Simulation summary

We ran GGA-PBE on Nb5Sb4 (space group I4/m) and found that its electronic DOS in a window of about ±0.4 eV centered on the Fermi energy is 0.477 states/eV per atom. We ran PBE+D3 on the 2H-AlP (101̄0) surface (13.4 Å slab) and found that its calculated lowest direct band-gap energy E_dir is 2.004 eV. In the lab, bulk AlP (F-43m) shows a smallest direct gap of 3.56 eV (300 K). When the TiIrO₄ (010) surface (space group No. 65) (6.5 Å slab) is calculated with PW91, the work function φ is 6.25 eV. When Ga6P3Sb2As (space group C2) is calculated with r2SCAN+SOC (remark: doubtful: it includes the strain energy of another functional's geometry), the formation energy per atom is -0.36 eV atom⁻¹. We ran GGA-PBE on the neutral point defect V_Bi in ScBiFe₂O₆ (space group No. 146) (supercell size: 40 atoms) and found that its total spin magnetic moment of the cell is 2.998 Bohr magnetons and its maximum spin magnetic moment on a single atom is 3.724 Bohr magnetons. When Mo6C5 (space group C2/m) is calculated with GGA-PBEsol, the electronic DOS in a window of about ±0.4 eV centered on the Fermi energy is 0.590 states/eV per atom. When Ba₃In₂O₅F₂ (space group No. 139) is calculated with B3LYP, the calculated largest energy gap near the Fermi level is 3.623 eV and the calculated energy of the lowest unoccupied state relative to the highest occupied state is 3.623 eV. We ran r²SCAN on the neutral point defect V_Si (site 2 of 2) in HfZrSi₂O₈ (space group No. 82) (60-atom simulation cell, with respect to the elemental phases) (remark: doubtful: it includes the strain energy of another functional's geometry) and found that its defect formation enthalpy ΔH_f is 14.32 eV. We ran GGA-PBEsol on the neutral point defect V_Sn in GaSnTe₂ (space group No. 123) (32-atom simulation cell, with respect to the elemental phases) (remark: doubtful) and found that its defect formation enthalpy ΔH_f is 0.56 eV. We ran optB88-vdW on an isolated sheet of HfTiS₂Se₂ (space group No. 10) (number of layers: 2) (remark: doubtful) and found that its electronic DOS in a window of about ±0.2 eV centered on the Fermi energy is 0.104 states/eV per atom. When the neutral point defect V_Mg (site 6 of 7) in LiMg₁₄Sn (space group No. 38) (supercell size: 32 atoms) is calculated with GGA-PBEsol, the electronic DOS in a window of about ±0.4 eV centered on the Fermi energy is 0.397 states/eV per atom. When the WMoSi₄ (100) surface (space group No. 12) (3.9 Å slab) is calculated with GGA-PBE, the work function φ is 4.48 eV. We ran GGA-PBE on the (11-20) surface of Ca4Sb2Se (space group P-6m2) (9.9 Å film) and found that its ionization energy is 1.42 eV. When the OsSbS (001) surface (space group No. 14) (11.6 Å slab) is calculated with GGA-PBEsol, the mean nearest-neighbour (NN) spacing is 2.378 Å, the vertical distance between the film's topmost and bottommost nuclei is 9.838 Å and the minimum nearest-neighbour distance is 2.241 Å. When the neutral point defect V_La (15-fold site) in La₅Sn₃ (space group No. 193) (supercell size: 32 atoms) is calculated with GGA-PBEsol, the electronic DOS in a window of about ±0.4 eV centered on the Fermi energy is 1.062 states/eV per atom. We ran GGA-PBEsol on the (100) surface of Nb2CN (space group Imm2) (7.4 Å film) and found that its electronic DOS in a window of about ±0.2 eV centered on the Fermi energy is 0.714 states/eV per atom.